First-principles data

We ran PBEsol on r2SCAN geometries on a La interstitial in Ta₅N₆ (P6₃/mcm) (remark: not checked against measurements) and found that its solution energy of La relative to bulk La is 2.18 eV.
When a substitutional Sn impurity at the Pt site in PtAl₂ (Fm3̄m) (rich limits from the elemental reference phases or the onset of spontaneous vacancy formation, neglecting secondary compound phases) is calculated with r²SCAN (remark: not checked against measurements), the dissolution energy of Sn from bulk Sn (Pt-rich) is 2.83 eV and the dissolution energy of Sn from bulk Sn (Al-rich) is -0.07 eV.